First-principles data

PBEsol+SOC predicts that ScSmAs2 [R-3m] has a density of states within about 0.4 eV of the Fermi level of 1.950 states/eV per atom, a largest spin moment on one atom of 5.207 μB and a largest orbital moment on one atom, in size of 2.196 μB.

MS2 gives VZnAlGa [I-4m2] (1 + 1 superlattice) a density of states within about 0.4 eV of the Fermi level of 0.559 states/eV per atom.

MN12-SX predicts that HfCu [P4/nmm] has a density of states within about 0.4 eV of the Fermi level of 0.431 states/eV per atom.

LDA+SOC predicts that Cu2Al2Rh [P4/m] (superlattice with a 1 + 1 repeat) has a density of states within about 0.4 eV of the Fermi level of 0.382 states/eV per atom.

r2SCAN+D3(BJ) predicts that MoAs2 [Cmc2_1] has a density of states within about 0.4 eV of the Fermi level of 0.221 states/eV per atom.

v2-sregTM gives Al2PtIr [P-3m1] (superlattice with a 3 + 3 repeat) a density of states within about 0.4 eV of the Fermi level of 0.309 states/eV per atom.

r²SCAN predicts that Ga2AuCuTa8 [P42_12] (superlattice with a 2 + 2 repeat) has a density of states within about 0.4 eV of the Fermi level of 0.620 states/eV per atom.

Experiment gives InP (F-43m) a shear modulus of 33 GPa and a Young's modulus of 86 GPa. LDA gives B1 InP a density of states within about 0.4 eV of the Fermi level of 0.493 states/eV per atom, a shear modulus (Hill average) of 40.67 GPa, a Young's modulus (Hill average) of 105.1 GPa, an elastic constant C11 of 172.5 GPa, an elastic constant C12 of 40.35 GPa and an elastic constant C44 of 29.07 GPa.

PBEsol gives RuFe3 [P6_3/mmc] a density of states within about 0.4 eV of the Fermi level of 1.150 states/eV per atom.

r²SCAN predicts that Ga2Zr6CN [Amm2] (superlattice with a 2 + 2 repeat) has a density of states within about 0.4 eV of the Fermi level of 0.579 states/eV per atom.

HSE06 predicts that Al2NbTi [P4/mmm] (superlattice with a 3 + 3 repeat) (remark: doubtful) has a density of states within about 0.4 eV of the Fermi level of 0.444 states/eV per atom, a shear modulus (Hill average) of 81.54 GPa, a Young's modulus (Hill average) of 204.8 GPa, a Poisson's ratio (Hill average) of 0.256, a longitudinal speed of sound in a polycrystal of 7.080 km/s and a transverse speed of sound in a polycrystal of 4.057 km/s.

PBEsol predicts that Sn2HgCdSe2 [Pccm] (superlattice with a 1 + 1 repeat) (remark: doubtful) has a density of states within about 0.4 eV of the Fermi level of 0.182 states/eV per atom.

r²SCAN gives PtRuV2 [Pmmm] (superlattice with a 3 + 3 repeat) a density of states within about 0.4 eV of the Fermi level of 1.076 states/eV per atom.

vdW-DF2 predicts that CuCo2Sn [P4/mmm] has a density of states within about 0.4 eV of the Fermi level of 1.265 states/eV per atom, a spin polarisation near the Fermi level of -56.68 % and a largest spin moment on one atom of 0.799 μB.

r²SCAN predicts that Zr6Ge2N [P-31m] has a density of states within about 0.4 eV of the Fermi level of 0.761 states/eV per atom.

HSE06 gives Cu3Li [I4/mmm] a density of states within about 0.4 eV of the Fermi level of 0.241 states/eV per atom.

PBEsol gives ScCd2N [R-3m] a density of states within about 0.4 eV of the Fermi level of 0.670 states/eV per atom.

PBEsol predicts that Ga2Au6CaBa [P4mm] (superlattice with a 2 + 2 repeat) has a density of states within about 0.4 eV of the Fermi level of 0.419 states/eV per atom.

vdW-DF3-opt2 predicts that RhTa [Pmma] has a density of states within about 0.4 eV of the Fermi level of 0.926 states/eV per atom.

MS-B86bl predicts that Ni2Ru3Y [P6/mmm] has a density of states within about 0.4 eV of the Fermi level of 1.100 states/eV per atom.

LDA predicts that AlCu2B2 [Cmmm] has a density of states within about 0.4 eV of the Fermi level of 0.289 states/eV per atom.

LDA gives RhAuIn4 [P4/mmm] a density of states within about 0.4 eV of the Fermi level of 0.443 states/eV per atom.

PBEsol gives NiAg [Cmmm] a density of states within about 0.4 eV of the Fermi level of 1.175 states/eV per atom, a spin polarisation near the Fermi level of -38.06 % and a largest spin moment on one atom of 0.388 μB.

PBEsol gives SnTe2 [P6_3mc] a density of states within about 0.4 eV of the Fermi level of 0.559 states/eV per atom.

rSCAN predicts that TaWAs2 [P21/c] (2 + 2 superlattice) has a density of states within about 0.4 eV of the Fermi level of 0.391 states/eV per atom.

WC gives MoSi2-type AlAu2 [I4/mmm] a density of states within about 0.4 eV of the Fermi level of 0.238 states/eV per atom.

rMS-RPBEl gives Ti4CO2N [P4/mmm] (superlattice with a 1 + 1 repeat) a density of states within about 0.4 eV of the Fermi level of 0.510 states/eV per atom.

PBEsol predicts that TaWRh4Ni2 [Amm2] (1 + 1 superlattice) has a density of states within about 0.4 eV of the Fermi level of 0.636 states/eV per atom and a highest zone-centre vibration of the computed cell of 281.6 cm⁻¹.

HSE06 predicts that CdZnSb2P2 [Pm] (superlattice with a 2 + 2 repeat) has a density of states within about 0.4 eV of the Fermi level of 0.283 states/eV per atom.

PBEsol gives Co6AlGa [P4/mmm] (1 + 1 superlattice) a density of states within about 0.4 eV of the Fermi level of 1.303 states/eV per atom, a spin polarisation near the Fermi level of -60.68 % and a largest spin moment on one atom of 1.607 μB.

PBEsol predicts that RhCu4 [I4/m] (remark: doubtful: the average over energy may be far from the value at the Fermi level itself, and can even change the other way) has a density of states within about 0.4 eV of the Fermi level of 0.654 states/eV per atom.

vdW-DF3-opt1 predicts that Sc3Sb2Te [P-3m1] has a density of states within about 0.4 eV of the Fermi level of 0.454 states/eV per atom.